DFT results

1. Ca2AuGa (space group Fm-3m), Cd substituting for Ga, 1 in 8: DFT-HSE06 substitutional energy 0.1 eV
2. Sb₃AsS₆, Se replacing S (site 4 of 6) in a sheet, substitution level 1/18: DFT-PBEsol (remark: doubtful) ionization energy 5.4 eV
3. Ta₄Mn₅NbNi₂ (space group #12): DFT-HSE06 ΔE_f 0.6 eV per atom
4. InGaSe₃ (space group #36), 2D slab, 2 monolayers: r2SCAN+rVV10 cleavage energy E_cl 0.3 J m-2